Task: estimate the DFT-r2SCAN result for the (110) surface of Sc6InGa (space group Fm-3m).
Answer: surface energy 1.4 J/m2

Q: What does DFT-r2SCAN give for dilute-limit O incorporation in Sc<sub>3</sub>Hf<sub>2</sub>TiC<sub>4</sub> (space group C2/m)?
A: The heat of solution of O on C's site is -6.62 eV, the heat of solution of O on C's site at saturation is 0.23 eV and the change of volume by one atom of O on C's site is -4.1 Å³.